## GeSn9 (R3m)
mBEEF results
density of states within about 0.2 eV of the Fermi level: 0.057 states/eV per atom

## CuAgGaBO4 (I-4)
PBEsol results
density of states within about 0.2 eV of the Fermi level: 0.515 states/eV per atom

## CdLa3O (Pm-3m)
SG4 results
remark: doubtful
density of states within about 0.2 eV of the Fermi level: 0.648 states/eV per atom

## cobalt monosilicide (Immm), [010]–[001] shear strain: +1.12%
PBEsol results
density of states within about 0.2 eV of the Fermi level: 0.567 states/eV per atom
mean Fermi velocity: 2.872 10⁵ m/s
energy relative to the unstrained cell: 0.629 meV/atom
shear stress: 1.576 GPa

## GeSb2Se2Te2 (R-3m), -1% biaxial strain in the (10-10) plane
LDA results
density of states within about 0.2 eV of the Fermi level: 0.136 states/eV per atom
energy relative to the unstrained cell: 1.726 meV/atom
mean in-plane stress, positive in tension: -0.933 GPa

## Zn4Cu2Ga (I4/mmm), using the Au4Cu2Ga cell parameters
r2SCAN results
density of states within about 0.2 eV of the Fermi level: 0.284 states/eV per atom

## Nb3W2Mo (Amm2)
SCAN+rVV10 results
density of states within about 0.2 eV of the Fermi level: 0.607 states/eV per atom

## Co2NiAl (P4/mmm), uniaxially strained by -1% along [110]
PBEsol results
density of states within about 0.2 eV of the Fermi level: 1.212 states/eV per atom
mean Fermi velocity: 1.859 10⁵ m/s
spin polarisation near the Fermi level: -71.75 %
largest spin moment on one atom: 1.300 μB
energy relative to the unstrained cell: 0.883 meV/atom
uniaxial stress, positive in tension: -2.632 GPa

## Y3Ga (Pm-3m)
AM05 results
density of states within about 0.2 eV of the Fermi level: 1.208 states/eV per atom
mean Fermi velocity: 2.911 10⁵ m/s

## V2CrFe (Fm-3m)
HSE06 results
density of states within about 0.2 eV of the Fermi level: 0.222 states/eV per atom
mean Fermi velocity: 4.290 10⁵ m/s

## Zn2Pb2Bi3As (C2)
LDA results
density of states within about 0.2 eV of the Fermi level: 0.127 states/eV per atom

## Na2HgTe2 (P21/m), using the In2HgTe2 cell parameters
AM05 results
density of states within about 0.2 eV of the Fermi level: 0.614 states/eV per atom

## LuZr3 (P-6m2)
mBEEF results
density of states within about 0.2 eV of the Fermi level: 1.007 states/eV per atom
mean Fermi velocity: 2.523 10⁵ m/s

## Y3AlN (Pm-3m)
r2SCAN results
density of states within about 0.2 eV of the Fermi level: 0.397 states/eV per atom
shear modulus (Hill average): 72.27 GPa
Young's modulus (Hill average): 172.4 GPa
elastic constant C11: 194.2 GPa
elastic constant C12: 43.41 GPa
elastic constant C44: 70.27 GPa

## Ti2Pt (I4/mmm)
HSE06 results
density of states within about 0.2 eV of the Fermi level: 0.426 states/eV per atom
mean Fermi velocity: 6.590 10⁵ m/s
shear modulus (Hill average): 78.42 GPa
Young's modulus (Hill average): 205.5 GPa
elastic constant C11: 272.5 GPa
elastic constant C12: 143.5 GPa

## CdTlF6 (R-3)
LDA results
density of states within about 0.2 eV of the Fermi level: 0.492 states/eV per atom